First-principles data

1. tetragonal MnMoCaP$_2$ (No. 119): PET-OMat-S (machine-learned potential) (remark: without LO-TO splitting) ω$_{max}$(Γ) 371 cm⁻¹
2. C4H5BrN2O (P-1), at 3 GPa: r2SCAN+D3(BJ) (remark: without LO-TO splitting) ω$_{max}$(Γ) 3637 cm⁻¹
3. A15 PbV$_3$: DFT-LDA (remark: without LO-TO splitting) ω$_{max}$(Γ) 246 cm⁻¹
4. tetragonal CdGaFe$_6$ (No. 123): DFT (PBEsol) (remark: without LO-TO splitting) ω$_{max}$(Γ) 287 cm⁻¹
5. Ba2IrInO6 (C2/m): MACE-MPA-0 (machine-learned potential) (remark: without LO-TO splitting) ω$_{max}$(Γ) 676 cm⁻¹
6. monoclinic elemental silicon (No. 12), biaxial ε$_∥$ = +1.2%, (010) plane: PET-MAD-S 1.6 (machine-learned potential) (remark: without LO-TO splitting) ω$_{max}$(Γ) 522 cm⁻¹ [measured: unstrained Si (diamond, Fd-3m): highest zone-centre phonon 520.2 cm⁻¹ (single crystal, 298 K, Raman scattering)]
7. cubic SnAuSb (No. 216): DFT (PBEsol) (remark: without LO-TO splitting) ω$_{max}$(Γ) 100 cm⁻¹
8. tetragonal NiRu$_2$Ti (No. 123): MACE-MPA-0 (machine-learned potential) (remark: without LO-TO splitting) ω$_{max}$(Γ) 205 cm⁻¹
9. ZnInPS (R3m): N12 (remark: without LO-TO splitting) ω$_{max}$(Γ) 349 cm⁻¹
10. orthorhombic TaSi$_3$C$_4$ (No. 38): DFT (PBEsol) (remark: without LO-TO splitting) ω$_{max}$(Γ) 812 cm⁻¹
11. orthorhombic Ni$_3$Ti (No. 59): SevenNet-l3i5 (machine-learned potential) (remark: without LO-TO splitting) ω$_{max}$(Γ) 261 cm⁻¹
12. Tl2HCl (P4/mmm): r2SCAN meta-GGA (remark: without LO-TO splitting) ω$_{max}$(Γ) 122 cm⁻¹
13. orthorhombic In$_8$AuAg (No. 21): MACE-MPA-0 (machine-learned potential) (remark: without LO-TO splitting) ω$_{max}$(Γ) 132 cm⁻¹
14. triclinic C$_9$H$_5$N (No. 2), under an applied pressure of 2 GPa: r2SCAN+D3(BJ) (remark: without LO-TO splitting) ω$_{max}$(Γ) 3230 cm⁻¹
15. tetragonal Mn$_4$MgS$_4$Te (No. 119): MACE-MPA-0 (machine-learned potential) (remark: without LO-TO splitting) ω$_{max}$(Γ) 303 cm⁻¹
16. XeC2O4F2 (C2/m), at 0.5 GPa: r2SCAN+D3(BJ) (remark: without LO-TO splitting) ω$_{max}$(Γ) 2382 cm⁻¹